Calculations on the S–Sn complex (SO–SnSi) in α-quartz silica [P3$_2$21, #154] (charge +3, spin 1/2, about C1 symmetry, nucleus: S with 2 O at 1.55 Å, part of the defect and with the most spin) with DD-PBE0 on HSE06 geometries yield a site spin magnetisation (Voronoi-cell integration) of 0.660 electrons.
With r²SCAN on HSE06 geometries, we obtain for the Zr–O complex (Zr$_\text{La}$–O$_\text{i}$) in A-type lanthanum oxide (charge +2, spin 1/2, about C1 symmetry, nucleus: La with 8 O at 2.30 to 2.88 Å, 2.88 Å from the atom with the most spin) a site spin magnetisation (Voronoi-cell integration) of -0.004 electrons.
Calculations on N on P's site next to P on In's site in zinc-blende InP [F-43m] (charge +1, spin 1/2, about C3v symmetry, nucleus: In with 1 N at 2.21 Å and 3 P at 2.56 to 2.58 Å, 2.21 Å from the atom with the most spin, mean of 3 alike) with PBEsol on HSE06 geometries (remark: this charge is never the stable one) yield a site spin magnetisation (Voronoi-cell integration) of -0.009 electrons.
Calculations on Fe at the Si position (FeSi) in 3C-silicon carbide (3C polytype, charge -1, spin 5/2, about Td symmetry, nucleus: C with 4 Si at 1.88 to 1.89 Å, 3.61 Å from the atom with the most spin, mean of 12 alike) with r²SCAN on HSE06 geometries yield a site spin magnetisation (Voronoi-cell integration) of 0.003 electrons.